DFT results

Compound  Symmetry  Case  observed  Functional  Remark  Result
InTe  #12  -  InTe (I4/mcm): formation enthalpy = -17.2 kcal/mol (298 K)  MACE-MPA-0+D3(BJ) (machine-learned potential)  -  formation energy -0.26 eV/atom
rock-salt ZrN  Fm-3m  -  -  GGA-PBE  -  density of states within about 0.2 eV of the Fermi level 0.325 states/eV per atom; mean Fermi velocity 10.37 10⁵ m/s
AlAsO4  I-4  +0.8% biaxial strain in the (001) plane  -  GGA-PBEsol  -  strain normal to the (001) plane -0.584 %
MnFePdNi5  #71  +1.2% biaxial strain in the (010) plane  -  MACE-MPA-0 (machine-learned potential)  -  energy relative to the unstrained cell 3.953 meV/atom; mean in-plane stress, positive in tension 4.336 GPa
MgIn2O4  Fd-3m  on the lattice of CdIn2O4  -  DFT-LDA  -  lowest optical phonon at the zone centre (negative if imaginary) 85.70 cm⁻¹
ZrTiO4  P2/c  +1% biaxial strain in the (010) plane  unstrained ZrTiO4 (orthorhombic, Pbcn): density = 5.15 g/cm³ (theoretical density from unit cell)  GGA-PBEsol  -  lattice constant a 5.532 Å; lattice constant b 5.428 Å; lattice constant c 5.818 Å; density 4.365 g/cm³; mean distance to the nearest neighbour 1.949 Å; shortest distance from Zr to its first shell of neighbours 2.050 Å
ordered Sn0.25Ge0.25Si0.5O2  #5  -  -  DFT-LDA  doubtful: it includes the strain energy of another functional's geometry  formation energy -2.35 eV/atom
Mn2Fe5Co  #38  -  -  PET-OMat-S (machine-learned potential)  -  bulk modulus 164 GPa
TiWO5  #31  -  -  GGA-PBE  doubtful: it includes the strain energy of another functional's geometry  formation energy -2.49 eV/atom
HfGeSi2O8  #3  -  -  GGA-PBE  -  energy relative to the C222 order -9.679 meV/atom
Ti2N2O  #36  -  -  GGA-PBE  -  mean electron effective mass 0.95 m_e
NbTi3Si4  #47  -2.4% biaxial strain in the (001) plane  -  PET-OMat-S (machine-learned potential)  -  volume 14.6 Å³/atom
PbSnCSe  #160  at 2 GPa  -  r²SCAN  -  volume 26.1 Å³/atom
YSc3In2N6  Cm  -0.75% uniaxial strain along [100]  -  WC  -  hole mass (harmonic mean over directions) 0.493 m_e
HfRu2N3  #164  -  -  PET-MAD-S 1.6 (machine-learned potential)  -  elastic constant C44 187.6 GPa; Poisson's ratio (Hill average) 0.299; longitudinal speed of sound in a polycrystal 6.358 km/s; transverse speed of sound in a polycrystal 3.407 km/s; elastic Debye temperature 523.1 K
ordered TiS0.5Se1.5  #156  -  -  PBE+D3(BJ)  -  density of states within about 0.2 eV of the Fermi level 0.290 states/eV per atom; shear modulus (Hill average) 31.26 GPa; Young's modulus (Hill average) 75.54 GPa; elastic constant C11 123.1 GPa; elastic constant C12 26.72 GPa; elastic constant C13 15.76 GPa